We ran r²SCAN on Y3Ga5O12 [Ia-3d] and found that its net magnetic moment μ is 0.00 μB per atom. We ran r2SCAN+rVV10 on the (10-1) SnI2Br2 surface [C2/c] and found that its surface energy is 0.11 J/m2. We ran AMSET (on r2SCAN's bands) on InGaTeS2 [Cmc21] and found that its electron drift mobility in the PV cell is 96.9 cm2/V·s and its hole mobility (μh) of the cell's absorber is 26.5 cm2/V·s. When LiSr4B3N6 [Im-3m] is calculated with r²SCAN, the modulus of rigidity (G) is 43 GPa and the Young's modulus (Y) is 109 GPa. We ran r²SCAN on Hf2ZrB6 [P6/mmm] and found that its formation energy from the elements is -1.07 eV/atom. We ran r2SCAN+rVV10 on Nd3Ni2Al5 [P4/mbm] and found that its ρ_calc is 5.72 g/cc, its ΔE vs. competing phases is 36 meV atom⁻¹ and its DOS(EF) is 0.20 per eV per atom. When Mg2VN3 [Cmc21] is calculated with GGA-PBEsol, the net magnetic moment μ is 0.00 μB per atom. We ran r²SCAN on V2MnNi [Fm-3m] and found that its modulus of rigidity (G) is 42 GPa and its Young's modulus (Y) is 114 GPa. We ran GGA-PBEsol on ordered Zr0.5Ti0.5Cr2 [P-3m1] and found that its modulus of rigidity (G) is 64 GPa and its Young's modulus (Y) is 173 GPa. We ran r²SCAN on Co4GeO8 [F-43m] (no spin) and found that its formation energy from the elements is -1.37 eV/atom. We ran r²SCAN on KCuTe [P6_3/mmc] and found that its computed band gap Eg is 1.08 eV. When Li2NiGe2 [P4/mbm] is calculated with r²SCAN, the net magnetic moment μ is 0.00 μB per atom. We ran r2SCAN+U on MgNi4O5(O2)2 [P2/c] and found that its volume per atom is 12.7 Å3/atom. We ran HSE on NaCaAsO4 [Cmcm] and found that its computed smallest direct band-gap energy Eg,dir is 5.50 eV. We ran r2SCAN, of the electrons alone, at long wavelengths on MgAlO(PO4) [P2_1/c] and found that its refraction index is 1.550 and its birefringence is 0.024. When MnOs [P-6m2] is calculated with r²SCAN, the ρ_calc is 14.90 g/cc, the ΔE vs. competing phases is 115 meV atom⁻¹, the cohesive energy (E_coh) is 5.67 eV/atom and the DOS(EF) is 0.75 per eV per atom. We ran r²SCAN on FeSiB [C2/m] and found that its modulus of rigidity (G) is 156 GPa and its Young's modulus (Y) is 376 GPa. When SrAg3F6 [Cmmm] is calculated with HSE, the computed band gap Eg is 2.10 eV. We ran r2SCAN+U on Ba2CoReO6 [Fm-3m] and found that its volume per atom is 13.3 Å3/atom. We ran HSE on VO2 [P-1] (remark: the magnetic order is undecided) and found that its maximum local magnetic moment is 0.76 μB, its saturation magnetisation μ_0M_s is 0.34 T and its energy gain of the FM state over the most stable alternative spin configuration is 0.0 meV per magnetic atom. We ran r²SCAN on Ir2B3 [P6_3/mmc] and found that its bulk modulus B is 301 GPa. We ran r²SCAN on Zr2Rh5Ga [Pbam] and found that its formation energy from the elements is -0.90 eV/atom. We ran r2SCAN+rVV10 on Rb2CaCl4 [I4/mmm] and found that its ρ_calc is 2.56 g/cc, its ΔE vs. competing phases is 25 meV atom⁻¹ and its cohesive energy (E_coh) is 3.82 eV/atom. We ran r²SCAN on the (101) Na2BaSiS4 surface [I-42m] (remark: perhaps lowered by a distortion) and found that its surface energy is 0.49 J/m2. We ran r²SCAN on Sr2AuIn5 [Cmcm] and found that its ρ_calc is 6.97 g/cc, its ΔE vs. competing phases is 57 meV atom⁻¹, its cohesive energy (E_coh) is 2.90 eV/atom and its DOS(EF) is 0.37 per eV per atom. We ran r²SCAN on the (11-2) Bi2CoFeO6 surface [Cm] (remark: may be polar) and found that its surface energy is 0.83 J/m2. We ran r²SCAN on the (101) surface of Ni2Ta8O15 [C2/c] (remark: may be polar) and found that its surface energy is 1.04 J/m2. Experiment gives Ba2CaCu2HgO6 (Hg-1212, P4/mmm) a bulk modulus of 84 GPa (optimally doped). When Hg-1212 (Ba2CaCu2HgO6) is calculated with r²SCAN, the bulk modulus B is 88 GPa. When NaPrTe2 [R-3m] is calculated with HSE (remark: 4f levels left out), the computed band gap Eg is 1.72 eV. When the (101) surface of La5Ge6 [Cmmm] is calculated with r²SCAN, the surface energy is 0.78 J/m2. When Ti4Mn3Pt [Pmmm] is calculated with r²SCAN, the maximum local magnetic moment is 1.31 μB, the saturation magnetisation μ_0M_s is 0.09 T and the absolute value of the spin polarization at EF is 66 %. When KLiBeH4 [Pnma] is calculated with r²SCAN, the ρ_calc is 1.07 g/cc, the ΔE vs. competing phases is 19 meV atom⁻¹ and the cohesive energy (E_coh) is 2.57 eV/atom.